Computed values

Compound, System, Method, Remark, Result
vacancy–hydrogen complex with two H in one V_O in low-density amorphous InGaZnO₄ (4.75 g/cm³), average over sites, HSE06 + transition-state theory with r2SCAN prefactors, a learned potential made the glass; not checked against measurements, "log10 hopping rate [s⁻¹], easiest (lowest-Ea) H hop among metals, charge 0, 100 °C 2.9; log10 hopping rate [s⁻¹], easiest (lowest-Ea) H hop among metals, charge 0, 250 °C 5.9; log10 hopping rate [s⁻¹], easiest (lowest-Ea) H hop among metals, charge 0, 400 °C 7.5"
H interstitial in amorphous In-Ta-O (In:Ta = 5:1), average over sites, DD-PBE0 + transition-state theory with r2SCAN prefactors, a learned potential made the glass; not checked against measurements; in r2SCAN it would probably ionise first at most sites, "log10 hopping rate [s⁻¹], easiest (lowest-Ea) H hop among metals, charge -1, 100 °C 0.1; log10 hopping rate [s⁻¹], easiest (lowest-Ea) H hop among metals, charge -1, 250 °C 3.9; log10 hopping rate [s⁻¹], easiest (lowest-Ea) H hop among metals, charge -1, 400 °C 6.0"